pristine TiN(100), reaction [C4H9S]* + ZrCl4 → Cl* + [C4H9S]ZrCl3 at a full inhibitor layer of butanethiol (bound by BuSH → C4H9S* + ½ H2; 5.6 per nm²), A = 1.78 nm², P = 10 Pa by transition-state theory on optB88-vdW//r²SCAN+rVV10 (remark: not checked against measurements; in the adsorbed product the ligand only bridges to the surface; other bonds change too; the reference layer relaxed to a lower form; with estimated vibrations) -> Ea for desorption of the gaseous product (Arrhenius, 250 °C) 1.04 eV, lg(k_des/s⁻¹) for gaseous product desorption, T = 250 °C 9.8
interstitial Cl in amorphous In-Ga-O with an In/Ga atomic ratio of 1/5, EF = E_CBM, with respect to ½Cl₂, site geometry at charge -1: chloride ion, d(Cl–In) = 2.55 Å, d(Cl–Ga) = 2.65 Å by r²SCAN (remark: a learned potential made the glass; not checked against measurements; one site in one model) -> defect formation energy E^f[X^q] for q = -1 -0.46 eV
bond scission of adsorbed CH₂CHCH that gives CHCHCH* and H* on nickel (111) by RPBE//rev-vdW-DF2 (remark: not checked against measurements) -> ΔE of reaction with adsorbates at infinite separation -0.05 eV
precursor complex for gas-phase conversion of WF₆ and Si(NH₂)₄ into W(NH₂)F₅ and SiF(NH₂)₃, singlet; second reactant: a molecular model of an amino group; surface modeled: silicon nitride by r²SCAN-D4//ωB97X-D3(BJ) (remark: not checked against measurements) -> ΔH_298 with respect to the isolated reactants -50.9 kJ/mol
Al/Ir-terminated IrAl(110) with adsorbed CHCHCC by rev-vdW-DF2 -> total net Bader charge summed over the adsorbate atoms -1.20 e, ΔΦ upon adsorption (1 adsorbate per 1.02 nm²) -0.46 eV, highest harmonic vibrational frequency of the adsorbate 3037 cm^-1
HNMe2 adsorbed on bare hexagonal La2O3(0001), intact molecule, surface coverage 0.83 nm^-2 by RPBE-D3//r²SCAN+rVV10 -> ΔE_ads (negative means binding) -0.79 eV
pseudomorphically strained Ti thin film on an adsorbate-free MgO(100) substrate, coverage of 1 monolayer by r²SCAN+rVV10 -> work function Φ 3.93 eV, shortest distance between the first layer and substrate O atoms 2.15 angstrom, size of the outermost atomic layer's Hirshfeld spin moment, per atom 1.91 Bohr magnetons, d-band centre of the outermost atomic layer, referenced to the Fermi energy 1.05 eV
alpha-gallium(III) oxide, chlorine at an interstitial site (Clᵢ) by r²SCAN (remark: the guest may have taken a host atom's site) -> net atomic charge of Cl from Bader analysis, defect charge state -1 -0.65 e
initially bare anatase TiO₂(101) surface at an adsorbed HCl coverage of 2.6 nm⁻², reaction HCl(g) → HCl(surface, split or whole), 1.16 nm² surface cell by RPBE//r²SCAN+rVV10 (remark: not checked against measurements) -> mean energy change of the reaction on going from zero to this coverage -0.46 eV, mean energy of reaction for raising the coverage from 1.7 per nm² to this value -0.48 eV
Mo(C₆H₆)₂ on dimer-reconstructed diamond(100) (2×1) with a single H on each dimer atom, intact molecule, surface coverage 0.99 nm^-2 by r²SCAN+rVV10 -> minimum nonbonded H(ads)···H(surf) distance 2.21 angstrom
gaseous SiMe(NCO), name: (isocyanato)(methyl)silicon by PBE0-D3(BJ)//ωB97X-D3(BJ) (remark: not checked against measurements) -> vertical ionization energy 8.55 eV, adiabatic ionization potential 8.14 eV, vertical electron affinity 0.80 eV, adiabatic electron affinity (AEA) 0.98 eV, VDE (anion) 1.16 eV
amorphous SiO2 with 4.1 OH per nm², reaction O-H* + SiH2Me2 → O-SiHMe2* + H2 (first ligand exchange), 1.45 nm² cell by transition-state theory on HSE06-D3(BJ)//r²SCAN+rVV10 with a CCSD(T) cluster correction (remark: r2SCAN+rVV10 missed its lab check on barriers; one patch of a glass that a learned potential made) -> log10 of the rate constant (s⁻¹) for reaction from the adsorbed state at 300 °C -3.1, log10 of the rate constant (s⁻¹) for reaction from the adsorbed state at 400 °C -0.9
surface reaction Al(C₂H₅)₃* + CuI* ⟶ Al(C₂H₅)₃I* + Cu* on the Al-terminated (001) slab of θ-phase CuAl₂ by rev-vdW-DF2 (remark: this method puts whole depositions too far uphill; the surface itself rearranges) -> ΔE of reaction with adsorbates at infinite separation 0.36 eV
vacancy on the Cu sublattice at the Al/Cu-terminated (100) facet of CuAl (C2/m), ideally cleaved surface, lowest-energy termination, cell angle β = 125° by PBEsol + transition-state theory with r²SCAN vibrations (remark: the same calculation in r2SCAN missed its lab check on pure metals' adatoms; this ideal face wouldn't be stable in equilibrium) -> log10 D_defect (cm²/s) at 300 °C, ∥ [01̄0] -10.1
wurtzite GaN with Mg on 16.7% of the cation sites and Si on 16.7% of the cation sites, (0001) film at -2% biaxial strain, one quasi-random Ga32Mg8Si8N48 cell by r²SCAN+rVV10 -> calculated density 5.327 g cm⁻³, effective polar phonon frequency perpendicular to the c axis 596 cm^-1, effective frequency of polar phonons polarised along c 561 cm^-1
I* + H₂O* → OH* + HI* on Ru/Si-terminated CsCl-type RuSi(110) by RPBE//rev-vdW-DF2 -> transition-state energy relative to the separately adsorbed reactants 1.11 eV